sodium tellurate [Cmcm]
functional: DFT (PBEsol)
remark: without LO-TO splitting
highest phonon wavenumber at q = 0 (without LO–TO splitting): 813 1/cm

lonsdaleite (carbon) [P6₃/mmc]
functional: PBE0
calculated band-gap energy: 5.17 eV
observed: C (diamond, Fd-3m): band gap = 5.45 eV

SrRu2Sn2 [I4/mmm]
functional: PBEsol+SOC
near-Fermi-level density of states (DOS, window half-width ≈ 0.2 eV): 0.458 states/eV per atom

BiCuPdSeS [Cmc2₁]
functional: BEEF-vdW
average volume per atom: 22.1 Å3/atom

lead mercury sulfide (Pb₅HgS₆) [C2/m], (001)-plane biaxial strain: +0.8%
functional: HSE06 hybrid DFT
calculated minimum direct energy gap: 1.473 eV
elastic strain energy: 0.684 meV atom⁻¹
average in-plane stress (σ_xx + σ_yy)/2 (tensile > 0): 0.575 GPa

cadmium ferrite [Imma]
functional: r2SCAN meta-GGA
bulk modulus B_0: 174 GPa

copper bismuth oxide (Cu₃BiO₄) [P6₃/mmc]
functional: HSE06+D3(BJ)
calculated band-gap energy: 0.00 eV

MoV₂S₄Se₂ [P3m1]
functional: vdW-DF-cx
near-Fermi-level density of states (DOS, window half-width ≈ 0.2 eV): 0.449 states/eV per atom
spin polarization near the Fermi level: -39.78 %
maximum spin magnetic moment on a single atom: 0.761 Bohr magnetons